| Crystal | System | Method | Remark | Maximum energy along the proposed path relative to the separately adsorbed products [eV] |
|---|---|---|---|---|
| dissociation of adsorbed O$_3$ into adsorbed O$_2$ and O on Ru(0001) with 1.3 preadsorbed ethylbenzene molecules per nm² | 1.59 nm² cell, PhEt: ethylbenzene | optB88-vdW//rev-vdW-DF2 | the same calculation in rev-vdW-DF2 missed its lab check on clean surfaces' barriers; an adsorbed state may be short-lived; no saddle, as the path falls straight to the products; a reactant or product has no intact minimum | 3.14 |